First-principles data

stage-1 LiC$_6$, -1.5% biaxial strain in the (0001) plane by GGA-PBEsol => density of states within about 0.2 eV of the Fermi energy 0.158 states/eV per atom, strain energy E$_s$ 15.28 meV/atom, mean biaxial stress (tension positive) -17.84 GPa
Al$_2$CuSn in C2/m, no. 12, at 0.5 GPa by DFT-LDA => density of states within about 0.2 eV of the Fermi energy 0.399 states/eV per atom, mean Fermi speed 10.37 10⁵ m/s
Ag$_7$In$_3$ in P3m1, no. 156, -0.75% biaxial strain in the (0001) plane by r2SCAN+rVV10 => density of states within about 0.2 eV of the Fermi energy 0.311 states/eV per atom
CuSnTeSe in R3m, no. 160 by GGA-PBE => density of states within about 0.2 eV of the Fermi energy 0.398 states/eV per atom, mean Fermi speed 6.986 10⁵ m/s
tin in P6$_3$/mmc, no. 194 by revPBE (remark: doubtful) => density of states within about 0.2 eV of the Fermi energy 0.051 states/eV per atom
TiMoC in P3m1, no. 156 by MS2 => density of states within about 0.2 eV of the Fermi energy 0.489 states/eV per atom, mean Fermi speed 1.989 10⁵ m/s
Sn$_3$Ge$_6$Si in R3m, no. 160 by PW91 => density of states within about 0.2 eV of the Fermi energy 0.048 states/eV per atom
Zr$_2$GeSi$_3$ in C2, no. 5, on the lattice of Ti2GeSi3 by GGA-PBEsol => density of states within about 0.2 eV of the Fermi energy 0.305 states/eV per atom
fluorite-type cobalt disilicide, +3% uniaxial strain along [110], other dimensions held by GGA-PBE => density of states within about 0.2 eV of the Fermi energy 0.344 states/eV per atom, mean Fermi speed 7.334 10⁵ m/s
Hf$_2$Zr$_3$CN$_4$ in R-3m, no. 166 by GGA-PBEsol => density of states within about 0.2 eV of the Fermi energy 0.317 states/eV per atom
copper stannate in R-3, no. 148 by GGA-PBE (remark: not the ground state) => density of states within about 0.2 eV of the Fermi energy 0.870 states/eV per atom, highest spin magnetic moment among all atomic sites 0.579 μ_B
Ca$_3$La$_3$Sn$_2$ in Pmmm, no. 47, -3% biaxial strain in the (001) plane by PBE+D3(BJ) => density of states within about 0.2 eV of the Fermi energy 1.000 states/eV per atom
Ba$_3$C in P6$_3$/mcm, no. 193 by GGA-PBE => density of states within about 0.2 eV of the Fermi energy 0.938 states/eV per atom
BiTaSe$_4$ in P-6m2, no. 187, +3% biaxial strain in the (0001) plane by DFT-LDA => density of states within about 0.2 eV of the Fermi energy 0.786 states/eV per atom
WGeSi in Cmcm, no. 63, -1.6% uniaxial strain along [100] by GGA-PBE => density of states within about 0.2 eV of the Fermi energy 0.150 states/eV per atom
HfSnSe2Te2 in Pm, +2.4% biaxial strain in the (100) plane by r2SCAN+rVV10 => density of states within about 0.2 eV of the Fermi energy 0.276 states/eV per atom, mean biaxial stress (tension positive) 2.137 GPa